At the revTPSS level, Cd3ZnSe3S (Pm) (remark: doubtful: it includes the strain energy of another functional's geometry) shows an energy of mixing ΔE_mix (reference states: Cd3ZnSe4 and Cd3ZnS4, both in space group Pmm2) of 2.036 meV/atom.